compound; symmetry; case; functional; calculated bandgap [eV]; experiment
tungsten rhenium selenide WReSe4; Cm; 2D sheet, thickness of 3 layers; PBE+D3(BJ); 0.00; -
Sc3In4GaBAl3N12; P3; -; BLYP; 1.52; -
intermetallic Ag2NiSn; P4/nmm; -; r2SCAN; 0.00; -
hafnium tungsten telluride HfWTe8; P422; (100)-oriented surface, slab thickness = 6.5 Å; PBE; 0.00; -
K2BrI(110); P4/mmm; slab thickness = 14.8 Å; PBE; 3.29; -
Mo3Al; Immm; (010) surface, 8.8 Å film; LDA; 0.00; bulk Mo3Al (A15, Pm-3n): band gap = 0 eV (a metal, no gap)
Ba3Al3SiGe2(10-10); R32; slab thickness = 6.6 Å; r²SCAN+D3(BJ); 0.00; -
Bi3SbPO4Cl; Cm; -; PBE; 1.04; -